Q: What does HSE06 hybrid DFT give for a Pd atom occupying a Ba lattice site (Pd_Ba) in rhombohedral barium metatitanate?
A: The nearest-neighbour distance d_NN of Pd (neighbour: O), charge +2 is 1.87 angstrom, the off-centre displacement of the Pd atom at charge +2 is 1.02 angstrom, the nearest-neighbour distance d_NN of Pd (neighbour: O), charge +1 is 1.92 angstrom, the off-centre displacement of the Pd atom at charge +1 is 1.34 angstrom, the nearest-neighbour distance d_NN of Pd (neighbour: O), charge 0 is 2.02 angstrom and the off-centre displacement of the Pd atom at charge 0 is 1.49 angstrom.